DFT results

[r²SCAN] CdInPS (R3m): net spin moment = 0.00 Bohr magnetons per atom
[the Bethe-Salpeter equation for an X-ray absorption spectrum (on r2SCAN's bands)] PHF4 (Cmcm): P K-edge XANES first-peak cross section (BSE) = 0.59 Mb
[r2SCAN+rVV10] AgCd4P11 (F-43m): atomic volume = 22.0 Å³ per atom
[r2SCAN+rVV10] CdSiSb2 (P-4m2): enthalpy of formation = 0.12 eV per atom
[r²SCAN] Rb4Pd (P-3m1): atomic volume = 67.8 Å³ per atom
[r²SCAN] Pt2TiO6 (Pnnm): net spin moment = 0.00 Bohr magnetons per atom
[r2SCAN+rVV10] Ru2Te5 (Pbcn): net spin moment = 0.00 Bohr magnetons per atom
[r²SCAN] HfTa3N4 (P-6m2): Drude plasma frequency for E ∥ a = 3.98 eV, plasma energy along the b direction = 3.98 eV, ħω_p,c = 2.72 eV
[r²SCAN] Ti4C3O (Pm-3m): enthalpy of formation = -1.47 eV per atom
[vdW-DF-cx] Sn4SbTe7 (P-3m1): atomic volume = 31.3 Å³ per atom
[HSE] KLaCu2B2Se6 (P-3): calculated Eg^dir = 2.77 eV, calculated SOC-corrected band gap = 2.69 eV, theoretical density = 3.91 g cm⁻³, ΔE vs. competing phases = 71 meV/atom
[HSE] Li6C3Br2 (P21/c): calculated Eg = 3.09 eV
[scattering in proportion to the density of states in r2SCAN with spin-orbit coupling] marcasite FeS2 (Pnnm), temperature: 600, doping: 21: thermoelectric power for 10²¹ electrons/cm³ at 600 K assuming a relaxation time inversely proportional to the density of states = -176 μV/K, thermoelectric power for 10²¹ holes/cm³ at 600 K assuming a relaxation time inversely proportional to the density of states = 83 μV/K
[Boltzmann equation in the hybrid HSE06] Be5Si2N6 (C222), temperature: 300: HSE06 lattice thermal conductivity κ_lat at 300 K, averaged over x, y and z = 109.3 W/m·K, κL along the lowest-κ direction at 300 K (HSE06, BTE) = 101.52 W/m·K, anisotropy factor κ_lat(max)/κ_lat(min) at T = 300 K from the BTE with the HSE06 hybrid functional = 1.19, mean relative phonon linewidth at 300 K (BTE, HSE06) = 0.26 %, coherence fraction κC/κL at 300 K (HSE06, BTE) = 0.27 %
[r²SCAN] KZnGa3P4 (R3m): ΔE vs. competing phases = 77 meV/atom, cohesive energy (E_coh) = 3.18 eV per atom
[r²SCAN] CaAu5 (F-43m): theoretical density = 14.38 g cm⁻³, ΔE vs. competing phases = 2 meV/atom, cohesive energy (E_coh) = 3.62 eV per atom, DOS(EF) = 0.27 per eV per atom